pristine monoclinic HfO2(-111), surface Hf atom (bonded to 6 O, and to F of the adsorbate; 0.9 Å below the adsorbate-free surface's top heavy atom; one of 3 alike) beside reacted SF4 (split into F3S (on Hf and O) and F (on Hf)), surface coverage 0.76 nm⁻² by HSE06 ΔSCF on r²SCAN+rVV10 geometries (remark: its lab check passed, but had no case like this; its calibration, in a metal, may not carry over; other products may be lower; less sure for a transition metal in a compound) → core-level Hf 4f7/2 binding energy (from the vacuum level of the adsorbate-free surface, calibrated to one measured line) 21.67 eV
a single Ta adatom on Ru(0001) under 1.5% of biaxial tension by RPBE (remark: the same calculation in r2SCAN+rVV10 missed its lab check on metal adatoms) → adsorption energy from the free atom (negative if bound) -7.316 eV
RhCl2I + HI → RhClI2 + HCl (gas-phase protonolysis) by PBE0-D3(BJ)//ωB97X-D3(BJ) (remark: the same calculation in ωB97M-V missed its lab check on transition metals' reaction enthalpies; a ground state's spin is unsure) → reaction enthalpy at 298 K -35.4 kJ/mol
Mg,Ta-codoped polar orthorhombic Hf0.5Zr0.5O2 (Pca2₁) with 6.25% Mg and 12.5% Ta on the cation sites, zero pressure, one Hf13Zr13Ta4Mg2O64 SQS by PBEsol (remark: not checked against measurements) → mean optical permittivity 5.35
amorphous In-Ga-Zn oxide (In:Ga:Zn = 4:1:1), O atom (bonded to 4 In; 3.28 Å from the defect) at an O vacancy holding one H (charge +1; as H on metal; the missing O was bonded to 4 In; nearest metals In at 2.1 Å, In at 2.2 Å, In at 2.3 Å, In at 2.8 Å and In at 3.8 Å) by HSE06 on r²SCAN geometries (remark: such values missed their lab check; a learned potential made the glass) → quadrupole coupling C_Q of ¹⁷O -3.29 MHz
ZB AlN containing 4.17% strontium and 4.17% germanium (cation basis), zero pressure, one Al44Sr2Ge2N48 SQS by r2SCAN (remark: not checked against measurements) → energy relative to the wurtzite phase 64.9 meV per formula unit
Zr on Al's site near the interface of amorphous ZrO2 on amorphous Al2O3, 1.0 Å into the amorphous Al2O3 from interface 1, at a site bonded to 5 O by HISS (remark: one site in one model; not converged with the cell's size; the same calculation in HSE06 missed its lab check) → effective correlation energy U (charge 0) -0.34 eV
V_O with 2 Al replacing 2 adjacent Hf near the a-HfO2/a-InGaZnO4 interface, depth in a-HfO2 = 5.7 Å, relative to interface 1 by TASK (remark: one site in one model; the glass itself may hold the carrier; the defect moves or rebonds away from this site; involves a charge at which the stack's own anions bond to each other; the same calculation in HSE06 missed its lab check) → transition level above valence band of amorphous InGaZnO4 (+3/0) 0.67 eV
CH3CH2I* → CH2CH2I* + H* on Mo(110) already carrying 10.7 × 10¹⁴ O adatoms/cm², lateral cell area: 1.12 nm² by harmonic transition-state theory on optB88-vdW//rev-vdW-DF2 (remark: the same calculation in rev-vdW-DF2 missed its lab check on clean surfaces' barriers; the layer rearranges into a higher form than its reference, and a lower one may exist; the layer rearranges into a lower form than its reference; the layer has a lower arrangement that the search missed; the barrier may be too high, as the path starts above the reactants' lowest state; further bonds break past the saddle) → log10 of the backward rate constant in s⁻¹ (300 °C, per site at unit coverages) 5.8
an α-In2Se3-type monolayer of In2Se3, lowest form kept from a search in a 1×2 cell, on the polar form's lattice, space group Pc by r²SCAN+rVV10 (remark: not checked against measurements; only roughly relaxed, and may have returned to the polar or another known form) → energy relative to the polar form 4.00 meV per 5-atom cell, magnitude of the electrostatic potential step across it 0.08 V, thickness between its outer atomic planes 6.39 Å
reaction Pt(CH3)2(CO)2* → Pt(CH3)(CO)2* + CH3* on Si-terminated PtSi(011) (axes b < a < c) precovered with 17.7 Pt per nm², lateral cell area: 1.58 nm² by optB88-vdW//rev-vdW-DF2 (remark: the same calculation in rev-vdW-DF2 missed its lab check on clean surfaces' barriers; an adsorbed state may be short-lived; it may split as it lands) → activation barrier from the adsorbed reactant 0.50 eV
[RuO3(C2H5NO2)(H2O)]⁰(aq), trigonal bipyramidal, triplet, ligand bound by 1 amine N, protonated at carboxyl O; ligand, in any protonation state: glycinate by B3LYP-D4/C-PCM with no outer waters → highest harmonic wavenumber 3783 cm-1